First-principles data

At the PBEsol level, the (100) surface plane of Mo2V7 (C2/m, monoclinic) (9.0 Å thick film) shows a surface energy γ of 3.2 J m⁻².

At the BLYP level, the (101) surface plane of Al2Se4Zn (I-42m, tetragonal) (14.6 Å thick film) (remark: doubtful: it includes the strain energy of another functional's geometry) shows a surface energy γ of 0.4 J m⁻².

At the HSEsol level, the (110) surface of Ti4CoZn3 (P4/mmm) (10.7 Å film) (remark: doubtful: it includes the strain energy of another functional's geometry) shows a surface energy γ of 1.3 J m⁻².

According to PBEsol, the (110) surface plane of Al2IrRu3Ta2 (P4mm, tetragonal) (10.8 Å thick film) has a surface energy γ of 2.3 J m⁻².

At the PET-OMat-S (machine-learned potential) level, the (110) surface of Heusler MnRu2Ga (Fm-3m) (8.4 Å film) (remark: not the ground state) shows a surface energy γ of 2.3 J m⁻².

According to r²SCAN, the (110) surface of MnAu2Zn (Fm-3m) (4.4 Å film) has a surface energy γ of 1.0 J m⁻².

According to r²SCAN, the (110) surface plane of AgCu (P4/mmm, tetragonal) (8.2 Å thick film) has a surface energy γ of 1.3 J m⁻².

At the PBEsol level, the (110) surface plane of MoTa3W4 (P4/mmm, tetragonal) (4.5 Å thick film) shows a surface energy γ of 3.2 J m⁻².

According to HSE12s, the (100) surface plane of BaGaPt (P4/nmm, tetragonal) (6.9 Å thick film) (remark: doubtful: it includes the strain energy of another functional's geometry) has a surface energy γ of 0.6 J m⁻².

At the HSE06 level, the (10-10) surface plane of AgCa2 (P-62m, hexagonal) (7.1 Å thick film) (remark: doubtful: it includes the strain energy of another functional's geometry) shows a surface energy γ of 0.5 J m⁻².

According to PBEsol, the (001) surface plane of CoPt2 (Cmcm, orthorhombic) (9.5 Å thick film) has a surface energy γ of 2.5 J m⁻².

At the PET-OMat-S (machine-learned potential) level, the (100) surface plane of B4MoV2 (Immm, orthorhombic) (4.5 Å thick film) shows a surface energy γ of 3.4 J m⁻².

At the MACE-MPA-0 (machine-learned potential) level, the (100) surface plane of Fe2MnNi3 (C2/m, monoclinic) (11.1 Å thick film) shows a surface energy γ of 2.6 J m⁻².

According to PBEsol, the (001) surface plane of Ru2Ta (I41/amd, tetragonal) (18.0 Å thick film) has a surface energy γ of 3.0 J m⁻².

At the HISS level, the (100) surface plane of N2OZr2 (I4/mmm, tetragonal) (10.0 Å thick film) (remark: doubtful: it includes the strain energy of another functional's geometry) shows a surface energy γ of 1.2 J m⁻².

At the PBEsol level, the (110) surface of Ti8N3O2 (C2/m) (10.1 Å film) shows a surface energy γ of 2.2 J m⁻².